Computed values

At the r2SCAN meta-GGA level, monoclinic Cs4BSe2I3 (C2/m, monoclinic) shows a formation energy per atom of -1.35 eV/atom.
According to r2SCAN meta-GGA, triclinic RbBa2Nb3O10 (P1, triclinic) has a volume per atom of 14.7 Å3/atom.